Computed values

InGaZnO<sub>4</sub> in a low-density amorphous state at 5.24 g/cm³, Ga atom (bonded to 4 O; 3.04 Å from the defect) at an O vacancy holding two H (charge +2; as one H on metal and a hydroxyl; the missing O was bonded to 2 Ga and 1 Zn; nearest metals Ga at 1.7 Å, Ga at 1.9 Å, In at 4.0 Å, Ga at 4.0 Å and Zn at 4.2 Å) by LAK on r2SCAN geometries (remark: such values missed their lab check; a learned potential made the glass) => quadrupole coupling C_Q of ⁷¹Ga -31.4 MHz